Q: What does DFT-HSE06 give for the triclinic CuZn₃InS₅(021̄) surface (P1) (outermost layer CuZn₃InS₄, subsurface S, from the bulk band edges)?
A: The IP is 6.2 eV.

Task: estimate the DFT-HSE06 result for the tetragonal Ag₂GaBS₄(102) surface (I4̄) (outermost layer 2 S, subsurface Ag₂GaBS, from the bulk band edges).
Answer: conduction band minimum below the vacuum level 3.6 eV

Q: What does r2SCAN with HSE06 band edges give for the Cr_Cu defect in rhombohedral Cu₃VTe₃S (R3m) (optimal growth conditions for forming the defect)?
A: The defect formation enthalpy with the Fermi energy at midgap is 1.42 eV.

Q: What does DFT-r2SCAN give for the orthorhombic Sc₅Rh₂In₄(100) surface (Pbam) (outermost layer Sc, subsurface In)?
A: The work function is 3.7 eV.

Task: estimate the DFT-r2SCAN result for the hexagonal Zr₆FeTe₂(213̄0) surface (P6̄2m) (outermost layer Zr, subsurface Te, 2 Zr and Fe).
Answer: work function 3.2 eV

Task: estimate the r2SCAN+rVV10 with HSE06 band edges result for the V_O defect in triclinic C₁₀H₁₄B₂CdCl₄N₂O₄ (P1̄) (2i site, fractional coordinates 0.2, 0.2, 0.5, in equilibrium with the competing phases the host would decompose into).
Answer: defect formation enthalpy with the Fermi energy at midgap 1.52 eV

Q: What does DFT-r2SCAN give for the neutral V_O defect in trigonal dysprosium oxysulfide (P3̄m1) (in the oxygen-rich limit)?
A: The E_form is 6.8 eV.

Task: estimate the DFT-HSE06 result for Si on Ga's site next to a vacancy of Ga in wurtzite GaN (P63mc) (remark: another spin is within 0.1 eV).
Answer: spin magnetic moment in the +1 charge state 1 μ_B and spin magnetic moment in the 0 charge state 2 μ_B